DFT results

When trigonal Zr₃SeCl₇ (P3m1) is calculated with r2SCAN+rVV10, the mean Bader basin volume (Zr) is 13.7 Å³, the mean Bader basin volume (Se) is 32.1 Å³ and the mean Bader basin volume (Cl) is 29.5 Å³. When orthorhombic HfIr (Cmcm) is calculated with r2SCAN, the mean Bader basin volume (Hf) is 12.5 Å³ and the mean Bader basin volume (Ir) is 23.2 Å³. When CuNiCo4S8 (F-43m) is calculated with r2SCAN, the mean Bader basin volume (Cu) is 12.9 Å³, the mean Bader basin volume (Ni) is 12.6 Å³, the mean Bader basin volume (Co) is 9.0 Å³ and the mean Bader basin volume (S) is 18.2 Å³. When Ba2AuTe2F2 (P-4m2) is calculated with r2SCAN+rVV10, the mean Bader basin volume (Ba) is 25.1 Å³, the mean Bader basin volume (Au) is 25.8 Å³, the mean Bader basin volume (Te) is 38.7 Å³ and the mean Bader basin volume (F) is 14.8 Å³. When cubic CaMgInGa (F4̄3m) is calculated with r2SCAN, the mean Bader basin volume (Ca) is 14.2 Å³, the mean Bader basin volume (Mg) is 8.1 Å³, the mean Bader basin volume (In) is 38.0 Å³ and the mean Bader basin volume (Ga) is 32.6 Å³. When triclinic Sb₆O₅F₈ (P1) is calculated with r2SCAN+rVV10, the mean Bader basin volume (Sb) is 20.7 Å³, the mean Bader basin volume (O) is 14.3 Å³ and the mean Bader basin volume (F) is 15.6 Å³. We ran r2SCAN on orthorhombic Pd₅Cu₂Si (Pbam) and found that its mean Bader basin volume (Pd) is 15.5 Å³, its mean Bader basin volume (Cu) is 10.9 Å³ and its mean Bader basin volume (Si) is 10.0 Å³. When monoclinic ScNi₄ (C2/m) is calculated with r2SCAN, the mean Bader basin volume (Sc) is 10.3 Å³ and the mean Bader basin volume (Ni) is 13.0 Å³. When orthorhombic ScRuB₄ (Cmmm) is calculated with r2SCAN, the mean Bader basin volume (Sc) is 9.5 Å³, the mean Bader basin volume (Ru) is 13.8 Å³ and the mean Bader basin volume (B) is 8.3 Å³. We ran r2SCAN on tetragonal CoPt₆Ga (P4/mmm) and found that its mean Bader basin volume (Co) is 9.7 Å³, its mean Bader basin volume (Pt) is 16.3 Å³ and its mean Bader basin volume (Ga) is 10.3 Å³. When tetragonal Mg₄MnTe₄Se (I4̄) is calculated with r2SCAN+rVV10, the mean Bader basin volume (Mg) is 7.4 Å³, the mean Bader basin volume (Mn) is 17.2 Å³, the mean Bader basin volume (Te) is 54.7 Å³ and the mean Bader basin volume (Se) is 48.0 Å³. We ran r2SCAN on tetragonal Zr₃Zn₄Se (I4/mcm) and found that its mean Bader basin volume (Zr) is 15.6 Å³, its mean Bader basin volume (Zn) is 17.7 Å³ and its mean Bader basin volume (Se) is 22.9 Å³. When tetragonal HoTiGe (P4/nmm) is calculated with r2SCAN, the mean Bader basin volume (Ho) is 18.2 Å³, the mean Bader basin volume (Ti) is 14.3 Å³ and the mean Bader basin volume (Ge) is 29.5 Å³. We ran r2SCAN on rhombohedral La₂Ni₆B (R3̄m) and found that its mean Bader basin volume (La) is 18.2 Å³, its mean Bader basin volume (Ni) is 13.5 Å³ and its mean Bader basin volume (B) is 9.6 Å³. We ran r2SCAN on tetragonal Ti₂WGa₂ (P4/mbm) and found that its mean Bader basin volume (Ti) is 10.5 Å³, its mean Bader basin volume (W) is 22.0 Å³ and its mean Bader basin volume (Ga) is 17.4 Å³. When monoclinic Li₂LaYSe₄ (P2/m) is calculated with r2SCAN, the mean Bader basin volume (Li) is 4.2 Å³, the mean Bader basin volume (La) is 21.4 Å³, the mean Bader basin volume (Y) is 15.3 Å³ and the mean Bader basin volume (Se) is 38.1 Å³.